crystal	space group	theory	total magnetic moment per atom [μB/atom]
Li2Be4SiP2	I4/mmm	DFT (r2SCAN)	0.00
monoclinic As2Bi4S3	C2/m	r2SCAN+rVV10	0.00
monoclinic Ba2Mn2O5	C2	hybrid DFT (HSE06)	0.00
rutile-type magnesium hydride	-	r2SCANh	0.00
rhombohedral GaO3Ta	R3m	DFT (r2SCAN)	0.00
trigonal CsF13Zr3	P-3m1	r2SCAN+rVV10	0.00
monoclinic Ni2O5W	Cc	r2SCAN+U	0.00
Sb2O3	Fd-3m	r2SCAN+rVV10	0.00